DFT (PBEsol) predicts that the (110) surface of B2 CoFe (Pm-3m) (9.9 Å film) has a magnetic moment per atom of 2.24 μB per atom.